Computed values

Calculations on Cl on O's site next to Y on Zr's site in monoclinic ZrO2 [P21/c] (in its lowest form at each charge) with DFT-HSE06 (remark: the supercell may bias an open shell's anisotropy; unreliable, as a carrier is only weakly bound; not checked against measurements) yield a strain derivative of the defect formation energy, dE_f/dε, for biaxial tension in the (001) plane, q = -1, EF at the VBM of -392 meV/% and a ∂E_form/∂ε for [100] uniaxial loading with free lateral relaxation, tensile strain positive, charge -1, Fermi energy at the VBM of -88 meV/%.